Relaxed structures from a DFT study of a P vacancy near the interface of Al2O3 on In-terminated InP(001)

They can include metastable forms and reference structures, such as a clean host or a free molecule. Learned potentials proposed many of the starting structures, and made any amorphous part.

A periodic cell (Al58H2In56O98P47, charge +1), relaxed in r2SCAN:
261
Lattice="11.8136 0 0 0 11.8136 0 0.3338 0.4991 31.6408" pbc="T T T"
In 0.516 0.169 0.066
In 8.989 3.06 0.121
O 7.9 10.885 0.106
In 2.753 3.312 0.209
In 11.504 6.33 0.163
In 6.076 0.079 0.424
In 8.944 9.286 0.913
In 2.953 9.119 1.004
P 4.546 4.753 1.55
P 7.43 1.809 1.716
P 10.287 4.665 1.68
P 1.536 1.746 1.843
P 1.36 7.441 1.844
P 7.335 7.523 1.76
P 10.633 10.869 1.904
P 4.563 10.678 2.042
In 11.783 3.209 3.188
In 5.936 3.302 3.17
In 3.107 6.107 3.168
In 8.829 6.08 3.229
In 8.973 0.413 3.29
In 0.059 9.17 3.286
In 2.982 0.363 3.385
In 5.998 9.03 3.354
P 4.553 1.803 4.749
P 1.588 4.61 4.652
P 10.334 7.62 4.682
P 7.521 10.6 4.697
P 7.427 4.658 4.792
P 4.418 7.627 4.76
P 1.545 10.603 4.801
P 10.33 1.947 4.893
In 0.347 6.407 5.881
In 6.045 0.28 6.172
In 11.801 0.287 6.175
In 3.055 3.224 6.236
In 5.947 6.172 6.189
In 8.914 9.107 6.228
In 3.041 9.163 6.258
In 8.988 3.512 6.535
P 1.55 1.699 7.65
P 7.483 1.75 7.705
P 4.526 4.665 7.702
P 1.555 7.633 7.709
P 7.472 7.577 7.671
P 4.57 10.599 7.686
P 10.402 10.574 7.678
In 9 5.808 8.825
In 8.899 0.205 9.146
In 3.042 6.112 9.144
In 3.021 0.187 9.165
In 5.959 3.144 9.199
In 5.998 9.053 9.165
In 11.803 9.051 9.172
In 0.227 2.962 9.368
P 10.332 7.423 10.479
P 4.462 1.682 10.646
P 1.521 4.696 10.636
P 7.474 4.661 10.578
P 4.498 7.582 10.627
P 1.494 10.537 10.611
P 7.455 10.534 10.636
P 10.363 1.652 10.678
In 8.918 8.956 12.024
In 5.989 0.226 12.106
In 2.999 3.176 12.114
In 8.909 3.219 12.108
In 6.012 6.122 12.106
In 11.812 6.133 12.134
In 2.964 9.034 12.061
In 11.866 11.973 12.182
P 4.463 10.511 13.463
P 1.492 1.749 13.583
P 7.459 1.737 13.559
P 4.499 4.639 13.56
P 10.398 4.619 13.635
P 7.503 7.548 13.621
P 1.501 7.605 13.598
P 10.329 10.459 13.562
In 3.036 12.031 14.905
In 8.917 0.238 15.035
In 2.998 6.092 15.032
In 6 9.14 14.954
In 5.941 3.149 15.074
In 11.763 8.995 15.119
In 11.835 3.161 15.188
In 8.95 6.049 15.18
P 4.628 1.447 16.446
P 4.606 7.561 16.421
P 1.407 10.713 16.353
P 7.278 10.74 16.452
P 10.397 1.592 16.637
P 7.42 4.55 16.637
P 1.563 4.677 16.582
P 10.487 7.424 16.741
In 2.972 9.098 17.446
In 8.815 9.1 17.548
In 3.032 2.908 17.658
In 6.311 6.414 17.964
In 0.328 0.393 18.186
In 8.833 2.942 18.156
O 1.474 7.943 18.344
In 6.022 0.325 18.467
In 0.486 6.143 18.469
O 7.276 8.099 18.593
O 1.478 2.013 18.774
O 7.75 1.379 19.142
O 4.413 3.302 19.149
H 9.626 4.018 19.252
O 2.64 10.142 19.291
O 8.585 10.234 19.351
O 4.277 0.669 19.75
O 3.319 5.972 19.66
Al 1.274 8.988 19.734
O 5.595 10.239 19.791
O 0.658 4.576 19.908
Al 7.104 9.285 19.915
Al 4.545 4.809 19.994
O 6.023 5.812 19.962
O 11.376 9.329 19.97
O 11.506 11.774 20.106
Al 1.075 2.896 20.238
Al 10.058 10.651 20.324
Al 3.933 10.833 20.317
O 11.693 6.932 20.618
Al 4.334 2.215 20.746
Al 7.912 1.407 20.958
O 11.359 2.455 21.003
O 6.202 2.165 21.119
Al 3.028 6.789 21.14
O 2.221 8.315 21.085
O 2.55 2.913 21.223
O 9.478 0.44 21.332
Al 0.389 5.479 21.396
O 7.106 8.226 21.38
Al 6.146 6.706 21.535
Al 10.917 8.325 21.488
O 4.699 4.003 21.583
O 9.521 9.534 21.6
O 8.48 3.051 21.69
Al 11.324 0.79 21.804
O 3.134 10.631 21.977
Al 10.205 3.246 22.132
Al 6.641 3.665 22.12
O 2.054 5.63 22.131
O 4.482 6.892 22.132
O 7.248 11.942 22.141
O 4.222 1.153 22.342
O 10.865 4.877 22.398
O 1.192 0.891 22.549
Al 3.011 4.057 22.591
O 6.861 5.431 22.55
O 9.812 7.375 22.626
Al 2.11 9.239 22.616
Al 8.421 8.562 22.678
O 0.291 9.051 22.665
Al 5.896 1.056 22.817
Al 8.894 11.516 23.016
Al 2.803 12.109 23.001
O 10.789 11.46 23.214
O 10.917 2.289 23.447
O 6.432 2.669 23.571
Al 10.183 6.011 23.646
O 1.555 3.711 23.765
O 2.83 8.089 23.783
O 4.091 4.731 23.874
O 8.492 9.977 23.858
Al 0.979 2.026 23.957
Al 3.762 6.548 23.975
O 7.556 7.701 24.022
Al 11.719 10.214 23.972
O 8.751 1.115 24.16
Al 7.155 6.014 24.248
O 1.738 10.326 24.226
O 8.864 5.189 24.447
O 2.735 1.211 24.547
O 6.079 0.431 24.592
O 11.658 6.35 24.596
Al 7.249 1.743 24.808
Al 1.122 5.092 24.871
O 5.263 6.839 24.855
Al 10.221 1.638 25.1
Al 2.351 8.966 25.248
Al 8.123 8.956 25.291
O 12.008 1.423 25.417
Al 4.976 4.533 25.388
O 6.714 4.757 25.423
O 2.556 5.946 25.39
O 10.946 9.563 25.412
O 6.314 9.568 25.585
O 9.391 7.592 25.761
Al 8.447 4.134 25.902
Al 11.311 7.761 25.872
O 10.144 3.319 25.985
Al 5.363 8.164 26.044
Al 3.644 1.38 26.061
O 4.56 2.948 26.138
Al 6.035 11.241 26.062
O 7.753 2.503 26.259
O 1.195 8.313 26.385
O 3.684 8.743 26.363
O 9.68 0.471 26.494
O 0.992 4.274 26.458
O 4.522 11.804 26.755
O 8.542 9.729 26.901
Al 10.221 10.523 26.882
Al 0.712 0.972 26.997
O 4.454 5.315 27.012
Al 2.573 5.082 27.148
Al 11.362 3.589 27.245
O 11.049 6.535 27.202
Al 9.283 6.651 27.245
O 6.518 7.461 27.249
O 12.023 11.172 27.243
O 2.351 1.434 27.313
O 8.601 5.053 27.444
O 6.894 12.086 27.416
Al 8.379 1.294 27.596
Al 2.555 8.081 27.748
Al 4.776 3.637 27.898
O 11.512 1.995 28.056
O 1.885 6.421 28.118
Al 5.513 6.326 28.263
Al 7.62 8.867 28.257
O 3.033 3.788 28.384
O 10.772 9.431 28.424
O 4.114 7.542 28.548
Al 5.35 12.155 28.536
O 4.856 2.068 28.636
Al 12.042 6.137 28.561
O 6.052 9.699 28.63
O 6.12 4.628 28.654
O 8.805 7.484 28.67
O 8.535 2.683 28.778
O 11.635 4.432 28.828
Al 0.375 10.365 28.775
Al 3.038 1.913 28.938
Al 7.85 4.264 28.908
O 1.964 9.519 28.866
O 9.19 12.13 29.038
O 3.651 11.944 29.346
Al 10.64 1.222 29.421
Al 5.137 8.561 29.567
Al 9.978 8.417 29.684
O 11.418 7.105 29.816
O 8.439 9.549 29.78
O 6.091 7.103 29.93
O 11.777 11.714 29.91
Al 2.986 10.503 29.976
Al 8.02 11.22 29.993
O 6.419 12.035 30.026
O 1.735 2.166 30.17
Al 0.556 3.506 30.172
O 8.11 4.853 30.614
O 10.908 2.483 30.735
O 4.142 9.376 30.72
H 4.312 2.994 30.91
O 1.273 4.752 31.2
O 10.398 8.511 31.435
O 2.096 10.852 31.451
In 6.798 6.239 31.635

A periodic cell (Al58H2In56O98P47, charge +3), relaxed in r2SCAN:
261
Lattice="11.8136 0 0 0 11.8136 0 0.3338 0.4991 31.6408" pbc="T T T"
O 7.503 10.632 0.026
In 11.646 6.171 0.143
In 8.995 3.022 0.206
In 2.694 3.115 0.171
In 5.905 0.11 0.289
In 8.784 9.101 0.563
In 2.889 9.102 0.879
P 4.447 4.636 1.457
P 7.364 1.711 1.655
P 10.306 4.617 1.691
P 7.253 7.396 1.678
P 10.487 10.675 1.651
P 1.442 1.612 1.812
P 1.391 7.392 1.815
P 4.49 10.637 1.968
In 5.81 3.187 3.049
In 8.899 0.185 3.073
In 11.774 3.148 3.128
In 3.119 6.048 3.113
In 8.816 6.051 3.131
In 11.77 9.105 3.131
In 5.936 8.958 3.226
In 2.901 0.247 3.342
P 1.57 4.551 4.596
P 7.299 4.633 4.642
P 10.286 7.567 4.627
P 7.45 10.507 4.622
P 4.479 1.713 4.697
P 10.346 1.674 4.682
P 4.416 7.557 4.727
P 1.45 10.483 4.731
In 8.491 2.818 5.849
In 0.37 6.408 5.758
In 5.922 0.133 6.101
In 11.786 0.158 6.173
In 3.01 3.155 6.186
In 5.883 6.082 6.193
In 2.959 9.059 6.19
In 8.899 9.084 6.155
P 1.513 1.638 7.615
P 7.385 7.608 7.615
P 4.451 10.528 7.636
P 7.352 1.608 7.704
P 4.446 4.614 7.679
P 1.479 7.56 7.69
P 10.343 10.517 7.671
In 2.996 6.084 9.143
In 3.004 0.166 9.157
In 8.884 0.152 9.162
In 5.89 3.138 9.16
In 5.898 9.083 9.155
In 11.812 9.07 9.155
In 0.339 2.819 9.476
In 8.601 6.438 9.455
P 4.442 1.667 10.641
P 7.432 4.584 10.618
P 4.459 7.553 10.605
P 1.489 10.524 10.612
P 7.393 10.525 10.63
P 10.329 1.635 10.669
P 1.505 4.672 10.662
P 10.411 7.593 10.707
In 5.961 0.223 12.14
In 5.967 6.124 12.127
In 2.945 9.007 12.075
In 2.987 3.147 12.155
In 8.939 3.196 12.184
In 8.851 9.09 12.179
In 11.853 11.955 12.191
In 11.838 6.066 12.252
P 4.524 4.612 13.546
P 4.443 10.482 13.47
P 1.468 1.719 13.602
P 7.445 1.725 13.574
P 1.495 7.609 13.643
P 7.424 7.565 13.634
P 10.303 10.555 13.624
P 10.381 4.607 13.714
In 2.999 11.97 14.928
In 3.096 6.127 14.994
In 5.954 9.155 15.04
In 5.962 3.16 15.109
In 11.647 8.969 15.134
In 8.93 0.336 15.157
In 8.929 6.131 15.209
In 11.72 3.016 15.262
P 4.742 1.305 16.381
P 1.83 4.393 16.374
P 1.347 10.656 16.352
P 4.556 7.579 16.539
P 7.316 10.719 16.493
P 7.455 4.554 16.646
P 10.494 1.454 16.805
P 10.491 7.413 16.753
In 2.868 9.101 17.574
In 8.876 9.105 17.615
In 3.168 2.629 17.688
In 6.389 6.432 17.96
In 8.934 2.923 18.158
In 1.57 5.721 18.392
O 1.397 7.771 18.379
In 6.115 12.103 18.473
O 7.294 8.122 18.64
In 0.952 11.756 18.643
O 1.569 1.93 18.875
O 7.77 1.408 19.164
O 4.412 3.368 19.161
O 2.657 10.434 19.186
H 9.548 4.062 19.299
O 8.542 10.276 19.422
O 4.344 0.764 19.725
O 3.309 6.016 19.688
O 5.581 10.266 19.807
O 0.743 4.604 19.943
Al 0.768 8.341 19.886
Al 7.084 9.317 19.944
Al 4.591 4.847 20.014
O 6.002 5.906 19.976
O 11.087 9.242 19.965
Al 1.119 2.886 20.289
Al 3.955 10.935 20.3
O 11.585 11.664 20.32
Al 9.994 10.727 20.39
Al 4.371 2.268 20.773
O 11.762 7.09 20.876
Al 7.929 1.449 20.97
O 11.37 2.488 20.98
O 2.218 8.391 20.965
O 6.222 2.213 21.146
Al 3.072 6.895 21.205
O 9.495 0.517 21.346
O 2.595 2.975 21.271
Al 0.434 5.526 21.413
O 7.105 8.293 21.435
O 4.739 4.073 21.6
Al 6.178 6.759 21.561
O 8.487 3.105 21.701
Al 10.759 8.445 21.653
O 9.441 9.729 21.798
Al 11.314 0.852 21.879
O 3.133 10.701 21.931
Al 10.215 3.296 22.098
Al 6.684 3.702 22.14
O 2.102 5.699 22.124
O 7.256 11.965 22.134
O 4.526 7 22.158
O 4.238 1.172 22.334
O 10.87 4.938 22.347
Al 2.073 9.342 22.5
O 1.199 0.966 22.557
Al 3.057 4.138 22.626
O 6.916 5.477 22.552
O 0.256 9.19 22.636
O 9.708 7.448 22.701
Al 5.913 1.098 22.807
Al 8.309 8.658 22.802
Al 8.869 11.507 23.046
Al 2.799 12.155 23.009
O 10.75 11.57 23.327
O 10.932 2.338 23.411
O 6.443 2.717 23.589
Al 10.229 6.046 23.623
O 2.757 8.161 23.694
O 1.569 3.804 23.777
O 4.128 4.877 23.869
Al 1.013 2.105 23.961
Al 3.752 6.677 24.028
O 8.379 10.029 24.011
Al 11.725 10.322 23.988
O 7.469 7.725 24.108
O 1.743 10.47 24.143
O 8.729 1.162 24.161
Al 7.331 5.999 24.226
O 8.948 5.172 24.426
O 2.745 1.342 24.515
O 6.069 0.46 24.559
O 11.691 6.407 24.557
Al 7.236 1.776 24.827
Al 1.143 5.156 24.905
Al 10.243 1.631 25.048
O 5.119 6.908 25.102
Al 2.314 9.098 25.141
O 12.026 1.478 25.402
Al 5.005 4.801 25.413
O 6.775 4.854 25.442
O 2.584 5.999 25.432
Al 8.041 8.945 25.427
O 10.952 9.59 25.384
O 9.403 7.581 25.787
Al 11.325 7.81 25.848
O 6.268 9.581 25.797
O 10.167 3.315 25.945
Al 8.495 4.12 25.898
Al 3.62 1.561 26.029
Al 5.95 11.289 26.012
O 4.531 3.144 26.117
O 7.737 2.52 26.303
Al 5.256 8.221 26.338
O 1.207 8.368 26.286
O 3.615 9.032 26.254
O 9.693 0.462 26.469
O 1.005 4.364 26.498
O 4.484 11.966 26.714
Al 10.266 10.526 26.877
Al 0.691 1.047 27.003
O 8.625 9.698 26.997
O 4.533 5.427 27.127
Al 11.352 3.643 27.237
Al 2.637 5.175 27.16
O 11.15 6.567 27.174
O 12.039 11.225 27.198
O 2.323 1.578 27.283
Al 9.383 6.613 27.258
O 6.777 7.493 27.334
O 6.837 12.089 27.357
Al 8.372 1.196 27.55
O 8.74 4.997 27.453
Al 2.572 8.261 27.616
Al 4.811 3.74 27.879
O 11.487 2.058 28.066
O 2.046 6.571 28.108
O 4.421 7.88 28.149
Al 5.738 6.311 28.24
Al 5.301 0.525 28.45
O 3.059 3.901 28.414
Al 7.906 8.745 28.364
O 10.899 9.38 28.385
Al 0.379 6.184 28.505
O 4.83 2.195 28.617
O 6.292 4.583 28.578
Al 0.386 10.453 28.746
O 8.814 2.594 28.759
O 11.657 4.508 28.822
O 9.017 7.369 28.769
O 1.994 9.62 28.766
Al 3.015 2.021 28.901
Al 8.002 4.16 28.892
O 6.525 9.687 29.046
O 9.032 12.003 29.004
Al 10.379 1.333 29.342
O 3.633 12.035 29.275
Al 5.268 8.591 29.558
Al 10.249 8.322 29.722
O 11.726 7.176 29.798
O 11.652 11.803 29.82
O 8.793 9.476 29.933
Al 3.007 10.57 29.88
Al 7.77 10.998 29.866
O 6.339 12.161 29.905
O 5.926 6.981 29.952
Al 0.495 3.506 30.143
O 1.744 2.23 30.165
O 8.129 4.741 30.61
O 4.138 9.392 30.589
O 10.863 2.495 30.736
H 4.361 2.68 31.095
O 1.252 4.705 31.219
O 2.052 10.859 31.328
O 10.473 8.218 31.525
In 0.724 0.636 31.608
In 6.75 6.079 31.611

A periodic cell (Al58H2In56O98P47, charge -3), relaxed in r2SCAN:
261
Lattice="11.8136 0 0 0 11.8136 0 0.3338 0.4991 31.6408" pbc="T T T"
In 6.433 5.755 0.023
In 0.477 0.162 0.125
O 7.899 10.881 0.111
In 8.973 3.113 0.204
In 11.453 6.379 0.212
In 2.735 3.383 0.278
In 6.074 0.071 0.455
In 2.925 9.122 1.035
In 8.942 9.302 0.997
P 4.45 4.856 1.54
P 7.376 1.836 1.72
P 10.273 4.702 1.726
P 7.295 7.55 1.749
P 1.5 1.783 1.85
P 1.319 7.474 1.871
P 10.621 10.903 1.92
P 4.526 10.697 2.05
In 5.812 3.345 3.134
In 8.947 0.438 3.32
In 11.795 3.255 3.293
In 2.973 6.105 3.309
In 8.802 6.152 3.289
In 2.938 0.391 3.422
In 5.957 9.037 3.39
In 11.831 9.193 3.364
P 7.301 4.672 4.684
P 10.344 7.646 4.686
P 7.482 10.618 4.696
P 4.497 1.838 4.768
P 1.439 4.718 4.812
P 4.396 7.634 4.791
P 1.524 10.638 4.841
P 10.292 1.939 4.895
In 5.97 0.256 6.195
In 5.975 6.196 6.244
In 8.878 9.072 6.221
In 11.804 0.345 6.264
In 2.949 3.243 6.271
In 2.993 9.143 6.31
In 8.816 3.496 6.443
In 11.621 6.113 6.41
P 7.441 1.673 7.686
P 4.515 4.661 7.706
P 7.606 7.468 7.724
P 1.546 7.607 7.681
P 10.405 10.544 7.68
P 4.53 10.593 7.712
P 1.437 1.829 7.781
In 9.637 5.341 8.487
In 2.982 0.266 9.147
In 6.072 9.008 9.085
In 8.943 0.215 9.156
In 6.032 3.185 9.183
In 11.676 3.413 9.249
In 3.026 6.135 9.152
In 11.852 9.014 9.176
P 7.656 4.708 10.443
P 10.358 7.378 10.449
P 4.522 1.686 10.633
P 4.571 7.565 10.613
P 1.537 10.535 10.619
P 7.494 10.497 10.623
P 10.448 1.621 10.686
P 1.616 4.661 10.693
In 8.935 3.179 12.009
In 6.128 6.055 11.996
In 8.999 8.919 11.97
In 3.025 9.015 12.011
In 6.034 0.201 12.055
In 3.07 3.171 12.099
In 11.889 6.148 12.068
In 11.885 11.955 12.153
P 7.5 1.718 13.544
P 4.505 10.497 13.458
P 1.544 1.726 13.577
P 4.594 4.627 13.553
P 10.436 4.604 13.583
P 7.544 7.528 13.597
P 1.563 7.605 13.606
P 10.364 10.43 13.579
In 6.037 9.104 14.91
In 3.064 12.004 14.881
In 5.996 3.125 15.043
In 3.063 6.069 14.977
In 8.951 12.03 14.996
In 11.866 3.152 15.114
In 8.989 6.019 15.112
In 11.8 8.968 15.091
P 4.655 1.437 16.441
P 4.64 7.543 16.424
P 1.434 10.694 16.364
P 7.302 10.72 16.441
P 1.599 4.663 16.546
P 10.424 1.592 16.617
P 7.468 4.529 16.633
P 10.507 7.395 16.732
In 2.987 9.067 17.43
In 8.833 9.077 17.515
In 3.048 2.898 17.622
In 6.35 6.39 17.935
In 0.337 0.4 18.148
In 8.867 2.933 18.127
In 6.043 0.315 18.412
In 0.466 6.115 18.386
O 1.508 7.899 18.367
O 7.318 8.064 18.604
O 1.507 2.001 18.782
O 7.761 1.373 19.14
O 4.412 3.284 19.156
H 9.64 3.954 19.298
O 2.664 10.109 19.304
O 8.609 10.21 19.35
O 3.348 5.96 19.671
Al 1.296 8.96 19.731
O 4.307 0.644 19.767
O 5.609 10.196 19.808
O 0.67 4.58 19.899
Al 7.125 9.264 19.897
Al 4.57 4.795 19.984
O 6.048 5.795 19.962
O 11.405 9.326 19.989
O 11.516 11.771 20.092
Al 1.092 2.901 20.223
Al 10.078 10.636 20.307
Al 3.957 10.807 20.31
O 11.7 6.94 20.648
Al 4.343 2.202 20.73
Al 7.923 1.403 20.941
O 11.385 2.45 21.013
O 6.213 2.162 21.122
Al 3.042 6.78 21.137
O 2.232 8.304 21.104
O 2.557 2.908 21.229
O 9.492 0.44 21.327
Al 0.399 5.479 21.381
O 7.126 8.213 21.379
Al 6.157 6.697 21.523
Al 10.935 8.325 21.5
O 4.712 4 21.585
O 9.541 9.538 21.608
O 8.491 3.045 21.697
Al 11.343 0.771 21.774
O 3.15 10.629 21.989
Al 10.22 3.237 22.13
Al 6.648 3.662 22.116
O 2.065 5.624 22.132
O 4.495 6.893 22.135
O 7.262 11.94 22.132
O 4.231 1.162 22.349
O 10.874 4.873 22.393
O 1.199 0.884 22.552
Al 3.022 4.052 22.586
O 6.869 5.428 22.552
O 9.818 7.377 22.638
Al 2.12 9.241 22.62
Al 8.429 8.559 22.674
O 0.302 9.048 22.685
Al 5.909 1.057 22.802
Al 8.91 11.51 23
Al 2.815 12.117 22.999
O 10.804 11.458 23.205
O 10.925 2.305 23.464
O 6.444 2.665 23.567
Al 10.19 6.002 23.643
O 1.563 3.705 23.767
O 2.838 8.092 23.79
O 4.096 4.731 23.874
O 8.493 9.976 23.852
Al 0.976 2.02 23.958
Al 3.763 6.547 23.971
O 7.557 7.7 24.02
Al 11.727 10.217 23.982
O 8.766 1.106 24.146
Al 7.158 6.013 24.248
O 1.743 10.326 24.239
O 8.865 5.188 24.446
O 2.736 1.215 24.547
O 6.091 0.42 24.576
O 11.655 6.34 24.602
Al 7.263 1.727 24.793
Al 1.123 5.083 24.872
O 5.258 6.844 24.856
Al 10.223 1.641 25.107
Al 2.348 8.963 25.255
Al 8.117 8.955 25.286
O 12.009 1.408 25.418
Al 4.972 4.543 25.398
O 6.712 4.761 25.422
O 2.552 5.946 25.384
O 10.941 9.562 25.413
O 6.301 9.566 25.568
O 9.39 7.589 25.765
Al 8.446 4.133 25.909
Al 11.305 7.757 25.883
O 10.147 3.326 25.985
Al 3.633 1.388 26.073
O 4.556 2.954 26.132
Al 5.353 8.166 26.052
Al 6.025 11.241 26.056
O 7.761 2.497 26.232
O 1.188 8.31 26.382
O 3.675 8.744 26.37
O 9.67 0.465 26.485
O 0.989 4.268 26.455
O 4.508 11.8 26.734
O 8.527 9.734 26.884
Al 10.213 10.523 26.89
Al 0.702 0.972 27.012
O 4.446 5.323 27.01
Al 2.563 5.085 27.159
O 11.047 6.538 27.217
O 6.511 7.457 27.237
O 12.021 11.167 27.245
O 2.34 1.443 27.317
Al 11.358 3.591 27.256
Al 9.281 6.655 27.257
O 8.594 5.06 27.444
O 6.883 12.089 27.399
Al 8.37 1.293 27.597
Al 2.541 8.086 27.765
Al 4.768 3.638 27.903
O 11.476 1.989 28.041
O 1.863 6.426 28.118
Al 7.593 8.88 28.249
Al 5.51 6.334 28.276
O 3.03 3.793 28.372
O 10.755 9.439 28.416
O 4.099 7.538 28.548
Al 5.343 12.143 28.547
O 4.843 2.059 28.616
O 6.111 4.631 28.643
Al 12.026 6.14 28.602
O 6.001 9.697 28.58
O 8.49 2.688 28.738
O 8.788 7.5 28.662
O 11.626 4.43 28.826
Al 0.357 10.373 28.793
Al 7.841 4.27 28.928
O 1.948 9.522 28.866
Al 3.021 1.923 28.965
O 9.184 12.146 29.036
O 3.64 11.939 29.335
Al 10.636 1.234 29.446
Al 5.119 8.567 29.569
Al 9.946 8.44 29.693
O 8.403 9.573 29.735
O 11.384 7.121 29.833
O 6.093 7.119 29.91
O 11.758 11.714 29.912
Al 2.971 10.509 29.994
Al 8.024 11.24 30.015
O 6.414 12.026 30.023
O 1.672 2.148 30.129
Al 0.53 3.508 30.204
O 8.104 4.865 30.609
O 10.863 2.511 30.729
O 4.126 9.38 30.718
H 4.177 3.005 30.871
O 1.254 4.777 31.173
O 10.365 8.568 31.423
O 2.074 10.859 31.448
